First-principles data

orthorhombic FrGdHgSe3 (Cmcm, #63)
functional: r2SCAN+rVV10
sizes of spin moments (with spin-orbit coupling, Gd): 6.96 μB

orthorhombic RbMnAuTe2 (Cmme, #67)
functional: r2SCAN+rVV10
sizes of spin moments (with spin-orbit coupling, Mn): 4.26 μB

K2SrPaS4 (P2/m)
functional: r2SCAN+rVV10
sizes of spin moments (with spin-orbit coupling, Pa): 0.85 μB
net spin moment (with spin-orbit coupling): 0.93 μB per formula unit

Tl3Cr2Cl7 (I4/mmm)
functional: r2SCAN+U+rVV10
sizes of spin moments (with spin-orbit coupling, Cr): 3.53 μB
net spin moment (with spin-orbit coupling): 8.00 μB per formula unit